Task: estimate the r2SCAN + T-matrix and Boltzmann transport result for B replacing C in 4H-CSi in P6_3mc (4H, C(k) site, q = -1, defect concentration 1×10²⁰ cm⁻³, free-carrier scattering neglected) (remark: this method missed its lab check on dopants that give free carriers; the defect's scattering is probably a little low; the change in the bonds probably reaches beyond the atoms calculated).
Answer: mean phonon-defect scattering rate (2 THz) 0.011 ns⁻¹, mean phonon-defect scattering rate (3 THz) 0.052 ns⁻¹, mean phonon-defect scattering rate (4 THz) 0.17 ns⁻¹, mean phonon-defect scattering rate (6 THz) 0.97 ns⁻¹, mean phonon-defect scattering rate (8 THz) 6.8 ns⁻¹ and mean phonon-defect scattering rate (12 THz) 17 ns⁻¹

Q: What does r²SCAN give for W diffusion via vacancies in B2Zr in P6/mmm (Zr-site substitutional–vacancy pair, vacancy also on the Zr site)?
A: The Bader charge of W (at the transition state) is 0.88 e, the magnetic moment of W (at the transition state) is 0.63 μB, the relaxation volume (at the transition state) is -0.2 Å³, the shortest W-B distance (at the transition state) is 2.13 Å and the shortest W-Zr distance (at the transition state) is 2.63 Å.

Q: What does LDA on r2SCAN geometries give for the (0001) I3 (T2) stacking fault in Si in P6_3/mmc (remark: not checked against measurements)?
A: The fault energy is -74.5 mJ/m².

Task: estimate the B3LYP-D4/C-PCM with 12 explicit outer waters result for Hg(NH3)4²⁺ (aq) (tetrahedral geometry, singlet state).
Answer: mean bond length from Hg to ammonia 2.296 Å, number of hydrogen bonds donated to the outer waters 7 and number of hydrogen bonds accepted from the outer waters 0.00

Q: What does CCSD(T)//PBE0-D3(BJ) give for the gas-phase reaction GeMe3(OiPr) → GeMe3 + OiPr (remark: not checked against measurements)?
A: The bond dissociation enthalpy at 298 K is 407.1 kJ/mol.

Task: estimate the r2SCAN+rVV10 result for aniline adsorbed on amorphous SiO2 with 2.1 OSiMe3 and 2.1 OH per nm² (not dissociated, surface concentration 0.69E14 cm-2) (remark: distant slab atoms move, so it may depend on the cell's size; one small patch, and a learned potential made the glass; the surface is metastable, as it has a lower form).
Answer: shortest hydrogen bond (O-H···N, from the surface's H to the acceptor) 1.73 Å, largest change in C-N bond length on adsorption 0.020 Å and largest change in N-H bond length on adsorption 0.010 Å

Q: What does rev-vdW-DF2 give for Co(CO)(NO)* → Co(CO)* + NO* on Al/Co-terminated CoAl(110) (remark: this method missed its lab check; the saddle has no imaginary mode on a rigid slab)?
A: The activation barrier from the adsorbed reactant is 0.56 eV.

Task: estimate the LAK on r2SCAN geometries result for an O atom (bonded to 2 Ga and 2 Zn; 3.76 Å from the defect) at an O vacancy (charge +2; the missing O was bonded to 2 In and 1 Ga; nearest metals In at 2.5 Å, In at 2.6 Å, Ga at 2.6 Å, Ga at 3.2 Å and Zn at 3.2 Å) in melt-quenched amorphous InGaZnO4 (quench rate 3 K/ps) (remark: such values missed their lab check; a learned potential made the glass).
Answer: quadrupole coupling C_Q of ¹⁷O 3.47 MHz

Task: estimate the PBE0-D3(BJ) result for the gas-phase reaction Li(NEtMe) → LiH + MeN=CHMe (remark: not checked against measurements; the saddle lies below the separated products).
Answer: activation enthalpy at 298 K (one step) 84.6 kJ/mol and activation entropy at 298 K and 1 bar (one step) 5 J/(mol K)

Task: estimate the r²SCAN result for Co replacing Ge in rutile GeO2 in P4_2/mnm (remark: this charge state isn't settled).
Answer: distance from the Co atom to its nearest neighbour, O (charge +1) 1.86 Å, displacement of the Co atom from the lattice site (charge +1) 0.00 Å, distance from the Co atom to its nearest neighbour, O (charge 0) 1.87 Å, displacement of the Co atom from the lattice site (charge 0) 0.00 Å, distance from the Co atom to its nearest neighbour, O (charge -1) 1.89 Å and displacement of the Co atom from the lattice site (charge -1) 0.00 Å

Task: estimate the r2SCAN-D4//ωB97X-D3(BJ) result for the negative-ion formation pathway Rh(OAc) + e⁻ → OAc⁻ + Rh in the gas phase (remark: not checked against measurements; a ground state's spin is unsure; an atom's spin-orbit lowering may be too small).
Answer: thermochemical threshold energy at 0 K 0.47 eV

Task: estimate the r2SCAN-D4/SMD//B3LYP-D4 result for the wet-etch step in which aqueous HF cleaves the Si-H bond of SiGe (modeled as the cluster Si(GeH3)(SiH3)2-H) (3 additional explicit water molecules, 1 M etchant, associative mechanism) (remark: this method missed its lab check).
Answer: Gibbs energy barrier at 25 °C (largest rise from the reactants or any minimum reached first) 78.4 kJ/mol and log10 of the Eyring rate per bond in s⁻¹ (25 °C, 1 mol/L of etchant) -0.9

Q: What does ωB97M-V//ωB97X-D3(BJ) give for the gas-phase dissociation TaOI⁻ → TaI + O⁻ (remark: not checked against measurements; a ground state's spin is unsure)?
A: The dissociation energy at 0 K is 8.77 eV.

Q: What does rev-vdW-DF2 give for the reaction Ir(acac)* → Ir(CH3C(O)CHC(CH2)O)* + H* on Al/Ir-terminated IrAl(110) (acac: acetylacetonate)?
A: The C-H distance in the transition state (breaking bond) is 1.46 Å, the magnitude of the transition state's imaginary frequency (rigid slab) is 797 cm-1, the net Bader charge on the adsorbate in the transition state is -1.19 e and the zero-point correction to the forward barrier is -0.12 eV.

Q: What does ωB97X-D3(BJ) give for the pre-reactive complex for the protonolysis reaction NbI5 + N2H4 → Nb(NH2NH)I4 + HI in the gas phase (singlet state)?
A: The Nb-I distance (bond that the reaction breaks) is 2.70 Å, the Nb-I Mayer bond order (bond that the reaction breaks) is 1.11, the H-N distance (bond that the reaction breaks) is 1.01 Å, the H-N Mayer bond order (bond that the reaction breaks) is 0.91, the Nb-N distance (bond that the reaction forms) is 2.24 Å and the Nb-N Mayer bond order (bond that the reaction forms) is 1.01.

Task: estimate the ωB97X-D3(BJ) result for an intermediate of the gas-phase ligand exchange ScCl3 + AlI3 → ScCl2I + AlClI2 (singlet, with both the old and the new bonds).
Answer: Al-Cl distance (bond that the reaction forms) 2.26 Å and Al-Cl Mayer bond order (bond that the reaction forms) 0.68

Q: What does scalar-relativistic CCSD(T) give for an isolated pair of neutral C and Cd atoms (lowest electronic state found, classical scattering by the repulsive part of the potential, by centre-of-mass energy) (remark: not checked against measurements)?
A: The momentum-transfer cross section (at 100 eV) is 2.60 Å², the momentum-transfer cross section (at 300 eV) is 1.50 Å², the momentum-transfer cross section (at 1000 eV) is 0.735 Å² and the momentum-transfer cross section (at 3000 eV) is 0.320 Å².

Task: estimate the r2SCAN-D4//ωB97X-D3(BJ) result for the gas-phase dissociation AlCl2(NEtMe) → AlCl(NEtMe) + Cl (remark: not checked against measurements).
Answer: bond dissociation energy at 0 K 4.99 eV

Q: What does rev-vdW-DF2//r2SCAN+rVV10 give for the reaction MoCl5 → MoCl4* + Cl* at a full inhibitor layer of acetic acid (bound by AcOH → C2H3O2* + ½ H2; 7.4 per nm²) on bare (110) face of tungsten (1.48 nm² of surface per supercell) (remark: not checked against measurements; from a constrained structure, not a true saddle; the adsorbed precursor is ionized, so this holds only at about one per cell; the inhibitors move aside, over an unknown barrier)?
A: The activation barrier (from the adsorbed state) is 4.24 eV.

Task: estimate the PBEsol ΔSCF on r2SCAN+rVV10 geometries result for an O atom (in ClMoO2; bonded to Mo, and to Pd of the surface) of the adsorbed product of the step MoO2Cl2 → MoO2Cl* + Cl* on bare Pd(111) (coverage 0.95 per nm²) (remark: its lab check passed, but had no case like this; the product may have lower forms).
Answer: core-level O 1s binding energy (from the Fermi level, calibrated to one measured line) 529.89 eV

Q: What does PBEsol ΔSCF on r2SCAN geometries give for a Si atom (bonded to 2 O at 1.68 to 1.70 Å, 1 Si at 2.39 Å and 2 W at 2.52 to 2.74 Å; 2.0 Å into the amorphous SiO2 from the electrode's outer plane) in a stack of amorphous SiO2 sandwiched between W(110) electrodes with 1.8 additional O atoms/nm² (remark: atoms' shifts narrowly missed their lab check; one small model of the interface; the stack has a lower, rebuilt form; the oxide's binding energies are probably too high)?
A: The core-level Si 2p binding energy (from the Fermi level, calibrated to one measured line) is 101.08 eV.

Task: estimate the RPBE//r2SCAN+rVV10 result for the etch step (*N)2(*NH)Si(NH2) + H2O(g) → (*N)(*NH)Si(NH2)(OH) + *NH (H2O breaking the Si-N back bond (to *N)) on β-Si3N4 (0001) slab with 6.0 surface NH2 and 6.0 surface NH per square nanometer (periodic surface cell, 1.50 nm² in area) (remark: r2SCAN+rVV10 missed its lab check on barriers; the saddle may be that of another motion).
Answer: activation barrier (from the adsorbed state) 2.44 eV, transition-state energy (relative to the separated reactants) 2.25 eV and reverse barrier 0.43 eV

Task: estimate the GGA-PBEsol result for Os2Zr in P6_3/mmc (DFT-r2SCAN optimised crystal structure).
Answer: ballistic conductance per area (across the (0001) plane) 0.570 ×10¹⁵ S/m², ballistic conductance per area (across the (10-10) plane) 0.397 ×10¹⁵ S/m², ballistic conductance per area (across the (11-20) plane) 0.403 ×10¹⁵ S/m² and ballistic conductance per area (across the (10-11) plane) 0.453 ×10¹⁵ S/m²

Q: What does GGA-PBEsol give for BaZrO3 with the perovskite structure ((110)-oriented film under -2% biaxial strain, space group Imma) (remark: not checked against measurements)?
A: The lowest zone-center optical phonon (20-atom cell, no LO-TO splitting) is 56 cm-1 and the highest zone-center optical phonon (20-atom cell, no LO-TO splitting) is 808 cm-1.